Relaxed structures from a DFT study of interstitial H near the interface of Al2O3 on 4H-SiC(0001)

They can include metastable forms and reference structures, such as a clean host or a free molecule. Learned potentials proposed many of the starting structures, and made any amorphous part.

A periodic cell (Al50C75H5O81Si75, charge -1), relaxed in r2SCAN:
286
Lattice="11.0974 0 0 -0.4268 11.0892 0 0.2194 0.2714 24.2736" pbc="T T T"
C 8.172 0.766 0.12
C 4.255 4.365 0.145
C 10.336 3.063 0.221
C 7.356 3.688 0.177
C 6.557 6.671 0.192
C 3.235 7.673 0.167
C 0.381 8.213 0.209
C 5.563 9.618 0.175
C 0.039 0.085 0.29
C 5.189 1.513 0.333
H 3.993 6.897 0.29
C 8.653 8.902 0.255
C 2.557 10.514 0.273
C 2.201 2.343 0.378
C 1.288 5.236 0.376
C 9.454 5.944 0.446
Si 6.476 0.251 0.806
Si 8.617 2.489 0.771
Si 6.876 8.386 0.774
Si 0.458 1.83 0.883
Si 5.654 3.297 0.888
Si 7.697 5.385 0.933
Si 1.63 7.02 0.862
Si 3.892 9.256 0.881
Si 0.853 9.896 0.877
Si 8.988 10.661 0.853
Si 3.495 1.095 0.972
Si 2.64 4.058 0.991
Si 5.229 5.691 1.026
Si 9.873 7.675 0.986
Si 10.704 4.724 1.057
C 6.474 0.264 2.728
C 8.604 2.495 2.725
C 6.902 8.412 2.709
C 3.466 1.039 2.821
C 0.492 1.783 2.78
C 5.608 3.196 2.798
C 2.628 4.008 2.845
C 7.772 5.447 2.822
C 4.736 6.208 2.776
C 1.741 6.953 2.766
C 9.875 7.69 2.844
C 3.882 9.187 2.759
C 0.91 9.909 2.772
C 9.021 10.645 2.756
C 10.729 4.716 2.888
Si 6.041 4.947 3.346
Si 1.757 0.539 3.411
Si 9.869 1.281 3.392
Si 6.898 1.989 3.378
Si 3.922 2.76 3.441
Si 9.01 4.209 3.441
Si 3.046 5.746 3.413
Si 8.161 7.175 3.411
Si 5.179 7.93 3.352
Si 2.185 8.672 3.4
Si 10.297 9.42 3.412
Si 7.315 10.132 3.373
Si 4.343 10.894 3.402
Si 0.921 3.492 3.456
Si 0.055 6.458 3.455
C 1.763 0.536 5.306
C 9.877 1.279 5.299
C 6.896 2.002 5.291
C 3.903 2.759 5.327
C 0.918 3.49 5.337
C 9.017 4.218 5.331
C 6.034 4.967 5.292
C 3.044 5.724 5.312
C 0.059 6.453 5.337
C 8.159 7.192 5.309
C 5.18 7.934 5.272
C 2.192 8.669 5.301
C 10.302 9.419 5.306
C 7.314 10.139 5.282
C 4.329 10.888 5.297
Si 6.465 0.283 5.914
Si 3.474 1.03 5.925
Si 0.485 1.764 5.935
Si 8.588 2.499 5.934
Si 5.623 3.253 5.918
Si 2.626 3.994 5.939
Si 10.725 4.721 5.946
Si 7.729 5.461 5.923
Si 4.764 6.204 5.912
Si 1.769 6.946 5.942
Si 9.867 7.691 5.928
Si 6.88 8.421 5.92
Si 3.903 9.16 5.918
Si 0.913 9.899 5.928
Si 9.016 10.644 5.917
C 6.451 0.281 7.806
C 3.471 1.031 7.813
C 0.488 1.764 7.824
C 8.581 2.504 7.827
C 5.619 3.254 7.814
C 2.623 3.991 7.829
C 10.726 4.723 7.833
C 7.745 5.474 7.814
C 4.756 6.212 7.815
C 1.766 6.94 7.831
C 9.871 7.695 7.81
C 6.876 8.423 7.815
C 3.895 9.163 7.82
C 0.915 9.893 7.818
C 9.013 10.646 7.808
Si 8.146 0.776 8.442
Si 5.184 1.528 8.428
Si 2.199 2.264 8.448
Si 10.291 2.99 8.443
Si 4.336 4.484 8.441
Si 9.446 5.975 8.447
Si 8.582 8.92 8.442
Si 10.729 11.121 8.436
Si 7.319 3.765 8.458
Si 1.338 5.214 8.46
Si 6.466 6.695 8.458
Si 3.474 7.437 8.454
Si 0.48 8.166 8.452
Si 5.601 9.649 8.463
Si 2.617 10.401 8.453
C 8.121 0.772 10.34
C 5.18 1.542 10.304
C 10.277 2.979 10.329
C 4.332 4.48 10.341
C 9.463 5.994 10.322
C 8.577 8.929 10.324
C 10.73 11.109 10.323
C 2.202 2.272 10.363
C 7.326 3.788 10.378
C 1.335 5.199 10.367
C 6.471 6.692 10.351
C 3.461 7.434 10.359
C 0.487 8.156 10.351
C 5.588 9.644 10.374
C 2.613 10.415 10.363
Si 0.48 1.753 10.909
Si 8.556 2.494 10.901
Si 5.625 3.259 10.926
Si 10.698 4.722 10.947
Si 8.999 10.648 10.912
Si 6.407 0.285 10.985
Si 3.492 1.058 10.963
Si 2.628 3.996 10.95
Si 7.794 5.53 11.038
Si 4.767 6.21 10.953
Si 1.756 6.913 10.97
Si 9.862 7.715 10.967
Si 6.877 8.412 11.002
Si 3.879 9.156 10.966
Si 0.909 9.876 10.954
H 0.509 1.704 12.385
H 4.73 6.182 12.446
O 10.599 4.676 12.533
O 9.069 10.737 12.549
O 6.178 0.339 12.617
O 3.631 1.152 12.643
O 8.428 2.436 12.564
O 5.607 3.196 12.602
O 2.771 4.018 12.635
O 1.832 6.869 12.638
O 9.75 7.897 12.623
O 6.913 8.275 12.603
O 3.749 9.25 12.621
O 0.884 9.685 12.602
O 8.024 5.685 12.676
Al 4.244 10.828 13.478
Al 4.006 2.913 13.566
Al 8.123 7.432 13.563
Al 9.557 1.071 13.743
Al 9.345 4.149 13.652
Al 2 8.498 13.681
Al 10.163 9.452 13.693
Al 6.902 2.377 13.757
Al 2.543 5.444 13.925
O 10.313 2.65 14.129
O 10.481 11.148 14.401
O 7.956 1.043 14.608
O 5.132 1.966 14.643
O 7.732 3.786 14.593
O 8.695 8.92 14.617
O 2.705 10.162 14.601
O 3.928 4.418 14.729
O 2.865 7.108 14.734
O 0.461 8.774 14.782
O 2.03 1.72 14.87
Al 1.093 11.092 14.869
Al 0.693 2.837 15.048
O 1.255 4.584 14.96
O 9.753 5.268 15.041
O 5.148 10.465 15.13
O 7.604 6.836 15.234
Al 7.926 5.155 15.729
Al 6.671 11.199 15.777
Al 0.123 5.524 15.978
Al 3.816 9.634 16.067
Al 8.13 8.401 16.219
Al 4.726 1.413 16.255
Al 4.431 4.428 16.417
Al 2.828 7.19 16.492
O 10.941 2.422 16.623
O 0.964 6.917 16.636
Al 0.355 8.645 16.612
O 0.576 10.712 16.608
O 6.222 4.405 16.753
O 4.521 8.019 16.816
O 6.387 1.403 16.891
O 2.305 8.912 16.86
O 7.354 10.03 16.889
O 3.463 11.146 17.017
O 4.036 2.811 17.135
O 9.683 8.477 17.149
O 8.88 5.092 17.307
O 3.24 5.561 17.269
Al 0.215 0.979 17.558
O 0.331 4.73 17.631
Al 6.832 2.969 17.7
Al 10.021 3.598 17.748
O 7.271 7.459 17.705
Al 1.907 10.485 17.849
O 8.514 2.654 18.081
Al 5.611 7.797 18.206
O 1.832 1.144 18.355
Al 1.858 5.202 18.415
Al 8.629 6.501 18.357
O 9.636 11.249 18.526
Al 3.261 2.158 18.583
O 0.557 9.096 18.596
Al 7.103 10.332 18.672
O 5.517 9.51 18.861
Al 9.875 9.103 18.987
O 10.618 2.637 19.221
O 2.357 3.593 19.204
Al 9.127 1.481 19.397
O 6.138 3.485 19.354
O 9.812 7.258 19.416
O 2.656 10.072 19.364
O 7.356 0.829 19.527
O 4.59 1.224 19.454
O 5.344 6.484 19.516
O 8.15 9.303 19.594
Al 4.291 10.505 19.649
O 8.12 5.521 19.748
O 1.665 6.465 19.678
Al 1.746 8.445 19.811
Al 6.46 5.139 19.953
Al 0.988 2.869 20.115
Al 5.886 2.079 20.462
O 3.364 8.177 20.538
Al 9.416 6.303 20.922
O 10.158 9.736 20.908
O 1.491 1.391 21.027
Al 4.38 6.929 21.049
O 9.596 1.186 21.194
O 0.661 4.209 21.185
Al 1.485 5.841 21.437
Al 8.489 9.197 21.401
O 4.509 10.366 21.41
Al 11.132 0.277 21.481
O 1.312 9.14 21.472
O 4.388 2.585 21.584
O 3.398 5.503 21.593
O 11.007 6.874 21.729
O 8.238 7.411 21.673
O 7.183 2.343 21.772
O 6.444 5.151 21.778
O 5.661 7.882 21.886
O 7.242 10.373 21.95
O 9.248 4.71 21.994
Al 2.975 9.432 21.959
Al 2.953 1.48 22.12
Al 8.241 0.953 22.385
Al 7.665 3.956 22.515
Al -0.017 8.537 22.542
Al 5.728 9.613 22.488
Al 3.909 4.086 22.616
Al 6.859 6.798 22.568
Al 10.832 4.221 22.745
O 3.339 8.139 23.044
O 2.731 11.007 23.009
O 0.367 0.335 23.134
O 9.346 9.145 23.101
O 2.565 2.839 23.167
O 1.215 5.28 23.218
H 5.389 1.799 23.512
H 9.699 6.261 23.63

A periodic cell (Al50C75H5O81Si75, charge +1), relaxed in r2SCAN:
286
Lattice="11.0974 0 0 -0.4268 11.0892 0 0.2194 0.2714 24.2736" pbc="T T T"
C 8.188 0.829 0.113
C 10.31 3.106 0.194
C 7.317 3.782 0.199
C 4.292 4.427 0.201
C 6.47 6.695 0.218
C 0.454 8.265 0.185
C 5.631 9.712 0.192
C 0.041 0.113 0.29
C 5.187 1.557 0.334
C 8.658 8.941 0.27
C 2.555 10.661 0.344
C 2.195 2.408 0.365
C 1.237 5.233 0.39
C 9.457 6.019 0.415
Si 6.521 0.331 0.819
Si 8.605 2.549 0.778
Si 4.771 6.146 0.785
Si 6.886 8.436 0.811
Si 3.942 9.494 0.82
Si 0.447 1.872 0.859
Si 5.627 3.292 0.864
Si 7.729 5.484 0.896
Si 1.619 6.983 0.873
Si 0.866 9.957 0.913
Si 8.992 10.711 0.868
Si 3.483 1.206 1.014
Si 2.62 4.093 1.006
Si 9.909 7.738 0.982
Si 10.667 4.745 1.051
C 6.467 0.324 2.728
C 8.593 2.544 2.716
C 4.732 6.237 2.701
C 6.895 8.462 2.715
C 3.861 9.194 2.67
C 3.467 1.102 2.841
C 0.482 1.827 2.76
C 5.606 3.293 2.762
C 2.608 4.05 2.847
C 7.727 5.497 2.781
C 1.737 6.989 2.761
C 9.877 7.732 2.834
C 0.9 9.956 2.785
C 9.01 10.689 2.76
C 10.703 4.76 2.878
Si 5.176 7.963 3.333
Si 1.745 0.591 3.422
Si 9.861 1.326 3.393
Si 6.891 2.053 3.379
Si 8.986 4.255 3.435
Si 6.02 5.017 3.398
Si 3.037 5.78 3.415
Si 8.154 7.226 3.407
Si 2.167 8.712 3.391
Si 10.286 9.465 3.426
Si 7.308 10.184 3.386
Si 4.335 10.935 3.387
Si 3.912 2.825 3.453
Si 0.899 3.532 3.459
Si 0.045 6.497 3.461
C 5.164 7.97 5.247
C 1.751 0.578 5.303
C 9.863 1.322 5.291
C 6.877 2.049 5.28
C 3.898 2.802 5.325
C 0.904 3.528 5.331
C 8.998 4.264 5.317
C 6.016 5.018 5.29
C 3.037 5.763 5.303
C 0.05 6.49 5.331
C 8.152 7.229 5.296
C 2.185 8.706 5.284
C 10.291 9.457 5.306
C 7.304 10.18 5.278
C 4.317 10.914 5.275
Si 6.453 0.32 5.911
Si 3.463 1.066 5.921
Si 0.472 1.803 5.94
Si 8.575 2.541 5.934
Si 5.61 3.292 5.93
Si 2.613 4.033 5.943
Si 10.712 4.76 5.948
Si 7.723 5.506 5.931
Si 4.744 6.251 5.922
Si 1.758 6.984 5.942
Si 9.859 7.728 5.932
Si 6.869 8.46 5.914
Si 3.891 9.193 5.916
Si 0.904 9.937 5.928
Si 9.006 10.684 5.923
C 6.44 0.315 7.796
C 3.464 1.062 7.802
C 0.478 1.795 7.819
C 8.569 2.538 7.819
C 5.61 3.29 7.812
C 2.613 4.023 7.824
C 10.714 4.754 7.826
C 7.732 5.506 7.81
C 4.745 6.245 7.81
C 1.756 6.97 7.824
C 9.86 7.725 7.806
C 6.864 8.455 7.802
C 3.887 9.194 7.809
C 0.907 9.924 7.809
C 9.003 10.679 7.804
Si 8.137 0.808 8.442
Si 5.174 1.559 8.428
Si 2.19 2.293 8.446
Si 10.281 3.02 8.441
Si 4.325 4.517 8.445
Si 8.572 8.95 8.439
Si 2.609 10.431 8.449
Si 10.721 11.151 8.436
Si 7.311 3.796 8.465
Si 1.325 5.243 8.463
Si 9.436 6.004 8.451
Si 6.455 6.729 8.459
Si 3.462 7.469 8.454
Si 0.47 8.197 8.45
Si 5.592 9.682 8.459
C 8.116 0.797 10.34
C 5.172 1.566 10.3
C 10.269 3.001 10.319
C 4.325 4.505 10.342
C 9.452 6.013 10.322
C 6.459 6.721 10.343
C 0.477 8.18 10.342
C 8.567 8.952 10.316
C 10.724 11.133 10.319
C 2.195 2.294 10.355
C 7.319 3.81 10.382
C 1.322 5.218 10.368
C 3.451 7.46 10.351
C 5.581 9.673 10.368
C 2.607 10.438 10.352
Si 0.472 1.777 10.907
Si 8.556 2.517 10.905
Si 5.617 3.28 10.932
Si 2.621 4.016 10.95
Si 8.995 10.668 10.909
Si 6.402 0.312 10.984
Si 3.483 1.077 10.956
Si 10.683 4.737 10.954
Si 7.777 5.557 11.041
Si 4.758 6.237 10.953
Si 1.745 6.934 10.962
Si 9.852 7.735 10.957
Si 6.868 8.439 11.002
Si 3.873 9.18 10.958
Si 0.904 9.898 10.95
H 0.499 1.731 12.384
H 4.724 6.211 12.445
O 10.567 4.65 12.538
O 9.08 10.737 12.547
O 6.184 0.377 12.623
O 3.621 1.157 12.637
O 8.451 2.45 12.572
O 5.603 3.188 12.606
O 2.77 4.013 12.632
O 1.821 6.881 12.623
O 9.739 7.902 12.61
O 6.904 8.308 12.603
O 3.754 9.269 12.613
O 0.891 9.704 12.595
O 7.978 5.722 12.67
Al 4.242 10.845 13.485
Al 4.012 2.884 13.563
Al 8.101 7.426 13.552
Al 6.893 2.329 13.743
Al 9.354 4.062 13.67
Al 2.011 8.474 13.655
Al 10.155 9.432 13.674
Al 9.569 1.03 13.772
Al 2.546 5.393 13.936
O 10.327 2.597 14.187
O 10.475 11.101 14.437
O 7.958 1.011 14.61
O 5.116 1.909 14.648
O 7.721 3.745 14.591
O 8.691 8.906 14.614
O 2.715 10.126 14.61
O 3.919 4.353 14.737
O 2.872 7.051 14.721
O 0.464 8.736 14.733
O 2.041 1.639 14.915
Al 1.093 11.018 14.88
O 1.259 4.516 14.971
Al 0.718 2.763 15.093
O 9.745 5.2 15.055
O 7.626 6.811 15.242
O 5.132 10.464 15.154
Al 7.937 5.117 15.712
Al 6.68 11.164 15.779
Al 0.12 5.457 15.97
Al 3.804 9.578 16.062
Al 8.152 8.371 16.213
Al 4.722 1.303 16.259
Al 4.419 4.329 16.421
Al 2.823 7.119 16.478
Al 0.357 8.585 16.53
O 0.943 6.86 16.605
O 0.605 10.596 16.631
O 11.012 2.333 16.697
O 6.202 4.348 16.765
O 4.519 7.99 16.808
O 2.275 8.82 16.816
O 6.386 1.347 16.913
O 7.351 9.992 16.899
O 4.018 2.702 17.149
O 9.714 8.477 17.14
O 3.486 11.035 17.106
O 8.85 5.008 17.324
O 3.242 5.49 17.252
Al 0.273 0.849 17.573
O 0.321 4.685 17.637
Al 6.853 2.926 17.683
O 7.282 7.42 17.707
Al 10.037 3.525 17.767
Al 1.927 10.272 17.925
O 8.529 2.572 18.087
Al 5.627 7.789 18.165
Al 1.871 5.13 18.389
Al 8.6 6.418 18.354
O 1.866 0.923 18.468
Al 3.239 2.036 18.59
O 9.658 11.199 18.556
O 0.564 9.089 18.723
Al 7.107 10.323 18.67
O 5.559 9.454 18.922
Al 9.864 9.062 18.959
O 2.343 3.501 19.178
O 10.601 2.645 19.301
O 6.131 3.443 19.349
O 2.854 9.568 19.32
Al 9.171 1.441 19.425
O 9.789 7.209 19.383
O 4.552 1.117 19.546
O 5.265 6.51 19.519
O 7.342 0.81 19.574
O 1.781 6.442 19.624
O 8.154 9.293 19.588
Al 4.298 10.418 19.68
O 8.056 5.518 19.778
Al 6.398 5.111 19.939
Al 1.645 8.37 19.985
Al 0.982 2.894 20.166
Al 5.96 2.019 20.44
Al 9.405 6.338 20.912
Al 4.299 6.864 21.02
O 10.128 9.626 20.958
O 1.531 1.433 21.078
O 9.664 1.068 21.193
O 0.696 4.291 21.178
O 2.86 7.823 21.347
Al 1.581 5.924 21.432
Al 8.443 9.195 21.387
O 1.265 9.572 21.53
O 4.385 10.178 21.454
Al 10.844 11.251 21.459
O 4.493 2.542 21.629
O 3.471 5.367 21.567
O 0.003 7.03 21.632
O 8.179 7.412 21.678
O 7.27 2.354 21.771
O 6.403 5.128 21.786
O 5.517 7.832 21.943
O 7.192 10.362 21.945
O 9.269 4.777 22.007
Al 3.008 1.528 22.118
Al 2.881 9.456 22.241
Al 8.303 0.932 22.371
Al 7.682 3.98 22.5
Al -0.071 8.674 22.502
Al 5.697 9.596 22.517
Al 4.038 4.051 22.628
Al 6.797 6.78 22.558
Al 10.864 4.272 22.721
O 0.309 0.275 23.145
O 9.294 9.139 23.123
O 2.765 11.113 23.107
O 2.629 2.898 23.168
O 1.203 5.361 23.22
H 3.34 6.747 23.383
H 5.381 1.82 23.514
H 9.72 6.332 23.601
O 3.658 8.721 23.773
C 3.51 7.354 24.268

A periodic cell (Al50C75H5O81Si75, charge +1), relaxed in r2SCAN:
286
Lattice="11.0974 0 0 -0.4268 11.0892 0 0.2194 0.2714 24.2736" pbc="T T T"
C 8.153 0.807 0.132
C 5.555 9.656 0.132
C 11.072 0.141 0.24
C 10.313 3.114 0.224
C 7.31 3.762 0.227
C 4.285 4.487 0.187
C 6.454 6.686 0.191
C 0.413 8.207 0.196
C 8.665 8.932 0.232
C 2.6 10.545 0.192
C 5.172 1.561 0.311
C 2.21 2.391 0.339
C 3.421 7.485 0.279
C 1.266 5.27 0.365
C 9.439 6.01 0.424
Si 6.465 0.288 0.786
Si 8.597 2.536 0.799
Si 5.61 3.301 0.848
Si 4.736 6.214 0.795
Si 6.858 8.428 0.757
Si 3.897 9.219 0.818
Si 0.876 9.939 0.764
Si 0.461 1.902 0.878
Si 7.709 5.478 0.881
Si 1.705 7.046 0.867
Si 8.961 10.722 0.903
Si 3.494 1.113 0.962
Si 2.652 4.095 0.995
Si 9.91 7.719 0.989
Si 10.685 4.766 1.057
C 6.446 0.317 2.713
C 8.585 2.542 2.728
C 4.728 6.246 2.721
C 6.883 8.466 2.691
C 3.863 9.224 2.719
C 0.893 9.969 2.698
C 3.456 1.093 2.806
C 0.477 1.829 2.765
C 5.589 3.297 2.753
C 2.601 4.058 2.838
C 7.713 5.5 2.777
C 1.731 6.993 2.769
C 9.863 7.734 2.837
C 8.992 10.687 2.775
C 10.699 4.768 2.884
Si 5.166 7.974 3.344
Si 1.747 0.583 3.397
Si 9.855 1.329 3.397
Si 6.876 2.046 3.363
Si 3.904 2.816 3.432
Si 8.977 4.26 3.43
Si 6.01 5.019 3.396
Si 3.038 5.79 3.421
Si 8.139 7.23 3.398
Si 2.168 8.726 3.377
Si 10.291 9.467 3.4
Si 7.288 10.181 3.379
Si 4.324 10.928 3.387
Si 0.899 3.542 3.458
Si 0.045 6.505 3.46
C 1.745 0.578 5.289
C 9.859 1.326 5.291
C 6.867 2.051 5.271
C 3.887 2.802 5.312
C 0.899 3.533 5.33
C 8.99 4.269 5.315
C 6.008 5.02 5.29
C 3.029 5.767 5.308
C 0.042 6.496 5.331
C 8.141 7.236 5.291
C 5.159 7.976 5.258
C 2.171 8.717 5.278
C 10.291 9.464 5.29
C 7.292 10.184 5.276
C 4.309 10.927 5.279
Si 6.441 0.326 5.911
Si 3.454 1.07 5.92
Si 0.467 1.806 5.937
Si 8.563 2.546 5.929
Si 5.599 3.293 5.923
Si 2.606 4.037 5.942
Si 10.702 4.767 5.946
Si 7.713 5.513 5.928
Si 4.736 6.257 5.925
Si 1.747 6.994 5.941
Si 9.85 7.737 5.925
Si 6.86 8.466 5.918
Si 3.88 9.205 5.914
Si 0.895 9.945 5.927
Si 8.998 10.687 5.915
C 6.436 0.319 7.795
C 3.457 1.067 7.802
C 0.475 1.799 7.817
C 8.565 2.541 7.814
C 5.604 3.293 7.807
C 2.609 4.027 7.823
C 10.709 4.759 7.823
C 7.727 5.512 7.806
C 4.74 6.25 7.811
C 1.75 6.978 7.824
C 9.855 7.733 7.8
C 6.862 8.461 7.803
C 3.879 9.2 7.808
C 0.902 9.93 7.809
C 9 10.683 7.8
Si 8.13 0.812 8.446
Si 5.167 1.563 8.431
Si 10.275 3.026 8.443
Si 4.319 4.522 8.447
Si 8.566 8.958 8.445
Si 10.715 11.158 8.442
Si 2.185 2.299 8.452
Si 7.304 3.803 8.463
Si 1.319 5.25 8.464
Si 9.429 6.014 8.451
Si 6.447 6.737 8.461
Si 3.455 7.478 8.459
Si 0.463 8.207 8.455
Si 5.584 9.687 8.463
Si 2.601 10.438 8.457
C 8.112 0.8 10.339
C 5.17 1.57 10.3
C 10.266 3.005 10.319
C 4.323 4.51 10.338
C 9.448 6.024 10.318
C 6.454 6.728 10.34
C 0.473 8.189 10.343
C 8.565 8.959 10.319
C 10.724 11.137 10.323
C 2.195 2.298 10.355
C 7.317 3.819 10.372
C 1.319 5.225 10.364
C 3.448 7.466 10.353
C 5.577 9.675 10.364
C 2.605 10.444 10.358
Si 0.473 1.781 10.914
Si 8.551 2.521 10.913
Si 5.619 3.285 10.932
Si 8.995 10.672 10.924
Si 6.399 0.309 10.994
Si 3.484 1.082 10.97
Si 2.62 4.02 10.954
Si 10.68 4.743 10.955
Si 7.776 5.564 11.044
Si 4.756 6.24 10.958
Si 1.741 6.941 10.969
Si 9.853 7.741 10.974
Si 6.869 8.442 11.011
Si 3.873 9.184 10.974
Si 0.906 9.9 10.973
H 0.509 1.734 12.387
H 4.728 6.215 12.447
O 10.555 4.677 12.535
O 6.168 0.35 12.621
O 3.625 1.166 12.646
O 8.437 2.455 12.565
O 5.611 3.201 12.597
O 2.771 4.018 12.626
O 1.81 6.89 12.62
O 9.744 7.91 12.62
O 6.902 8.317 12.607
O 3.755 9.278 12.624
O 0.904 9.702 12.614
O 9.075 10.744 12.554
O 7.966 5.744 12.662
Al 4.233 10.851 13.507
Al 4.027 2.905 13.57
Al 8.085 7.428 13.584
Al 9.375 4.085 13.701
Al 2.014 8.463 13.693
Al 10.146 9.418 13.728
Al 9.575 1.035 13.78
Al 6.902 2.368 13.768
Al 2.549 5.395 13.949
O 10.346 2.604 14.148
O 10.466 11.094 14.454
O 7.963 1.034 14.599
O 7.746 3.77 14.582
O 8.689 8.878 14.64
O 5.146 1.963 14.653
O 3.934 4.374 14.714
O 2.847 7.054 14.715
O 2.737 10.122 14.657
O 0.488 8.765 14.784
O 2.032 1.621 14.908
O 1.263 4.519 14.948
Al 1.088 10.995 14.904
Al 0.723 2.765 15.087
O 9.758 5.22 15.075
O 7.606 6.799 15.245
O 5.107 10.582 15.207
Al 7.911 5.122 15.747
Al 6.72 11.196 15.797
Al 0.146 5.484 15.963
Al 3.849 9.58 16.115
Al 4.767 1.276 16.255
Al 8.125 8.35 16.265
Al 4.452 4.317 16.398
Al 2.916 7.131 16.483
O 1.008 6.868 16.619
O 4.606 7.986 16.608
Al 0.377 8.58 16.611
O 10.984 2.341 16.654
O 6.231 4.322 16.725
O 0.62 10.607 16.655
O 6.417 1.359 16.919
O 2.352 8.843 16.943
O 7.421 10.021 16.865
O 4.026 2.692 17.102
O 3.268 5.46 17.218
O 9.722 8.454 17.16
O 3.539 11.026 17.234
O 8.815 5.015 17.346
Al 0.252 0.887 17.557
O 0.326 4.665 17.577
Al 6.893 2.929 17.684
O 7.211 7.433 17.73
Al 10.031 3.54 17.758
Al 1.889 10.364 17.979
O 8.563 2.54 18.05
Al 5.426 7.741 18.229
Al 1.878 5.063 18.335
O 1.845 1.015 18.427
Al 8.521 6.416 18.404
O 9.688 11.184 18.534
Al 3.256 2.084 18.568
Al 7.134 10.309 18.632
O 0.644 8.968 18.661
O 5.546 9.547 18.762
Al 9.908 8.993 19.006
O 3.728 7.717 19.088
O 2.352 3.506 19.178
O 10.624 2.646 19.277
O 6.223 3.412 19.342
Al 9.2 1.414 19.403
O 9.749 7.19 19.412
O 4.582 1.236 19.524
Al 2.026 8.057 19.459
Al 4.321 10.541 19.489
O 7.367 0.8 19.561
O 1.613 6.279 19.596
O 5.555 6.379 19.6
O 8.155 9.285 19.569
O 2.632 10.004 19.647
O 8.179 5.397 19.837
Al 6.515 5.022 20.022
Al 0.992 2.879 20.174
Al 6.025 2.014 20.433
Al 4.205 7.014 20.704
Al 9.391 6.3 20.946
O 10.152 9.529 20.91
O 9.694 1.006 21.134
O 1.574 1.447 21.115
O 0.712 4.253 21.217
O 2.582 7.951 21.301
Al 8.443 9.165 21.343
O 4.459 10.247 21.284
Al 1.544 5.969 21.42
O 3.438 5.533 21.531
Al -0.207 11.194 21.523
O 4.529 2.668 21.618
Al 2.7 9.762 21.55
O 11.008 6.934 21.721
O 8.129 7.399 21.695
O 7.314 2.321 21.793
O 6.415 5.06 21.858
O 5.396 7.868 21.895
O 1.046 9.942 22.019
O 7.228 10.344 21.958
Al 3.086 1.637 22.098
O 9.271 4.737 22.079
Al 8.38 0.901 22.362
Al 5.667 9.625 22.413
Al 7.699 3.946 22.54
Al 6.677 6.789 22.498
Al -0.052 8.588 22.488
Al 4.066 4.212 22.558
Al 10.877 4.253 22.727
O 2.959 11.179 22.993
O 9.322 9.165 23.126
O 10.99 0.611 23.179
O 2.637 2.962 23.174
O 1.221 5.357 23.236
H 5.375 1.835 23.492
H 3.588 7.715 23.46
H 9.711 6.331 23.612
